First-principles data

r2SCAN meta-GGA run on tetragonal GaCu₄Pd₅ (P4/mmm) (remark: metallic, and in good metals electrons carry most of the heat) finished: K/G = 3.39, longitudinal sound velocity = 4.77 km s⁻¹, speed of sound (transverse waves) = 2.19 km s⁻¹, mean sound velocity vm = 2.47 km s⁻¹, Debye temperature θD = 310 K, κL,min = 0.90 W/(m K)